| Crystal | Symmetry | Method | Plasma frequency ωp [eV] | Fermi-surface rms average of vF [×10⁵ m/s] | Bulk resistivity × electron mean free path [×10⁻¹⁶ Ω m²] | Minimum unscreened plasma frequency [eV] | Largest intraband plasma frequency [eV] | ρλ along the most favorable axis [×10⁻¹⁶ Ω m²] |
|---|---|---|---|---|---|---|---|---|
| La4GeSeS2 | #10 | r2SCAN+rVV10 | 3.64 | 5.98 | 23.0 | 3.47 | 3.85 | 20.8 |
| BaPd5As2 | Immm | DFT (r2SCAN) | 3.15 | 3.23 | 17.9 | 2.59 | 3.58 | 15.0 |
| Y6Ag5Sn | #71 | DFT (r2SCAN) | 2.97 | 3.70 | 22.0 | 2.49 | 3.29 | 18.7 |
| HfCuGa5 | #123 | DFT (r2SCAN) | 6.34 | 9.67 | 12.4 | 5.89 | 6.56 | 12.2 |